r²SCAN gives Rh3IrIn4 (P4/mmm) a field gradient Vzz (Ir) of 5.21 ×10²¹ V/m², a field gradient's asymmetry (Ir) of 0.00, a quadrupole coupling size (Ir) of 103 MHz and a highest NQR line (Ir) of 51.4 MHz.

r²SCAN+rVV10 gives RbAgAu2S2 (C2/m) a field gradient Vzz (Au) of -48.3 ×10²¹ V/m², a field gradient's asymmetry (Au) of 0.14, a quadrupole coupling size (Au) of 638 MHz and a highest NQR line (Au) of 320 MHz.

r²SCAN+rVV10 predicts that Y2AuTe (Cmcm) has a field gradient Vzz (Au) of 16.3 ×10²¹ V/m², a field gradient's asymmetry (Au) of 0.57, a quadrupole coupling size (Au) of 215 MHz and a highest NQR line (Au) of 113 MHz.

r²SCAN+rVV10 predicts that La2HgS4 (C2/m) has a field gradient Vzz (Hg) of -68.6 ×10²¹ V/m², a field gradient's asymmetry (Hg) of 0.00, a quadrupole coupling size (Hg) of 642 MHz and a highest NQR line (Hg) of 321 MHz.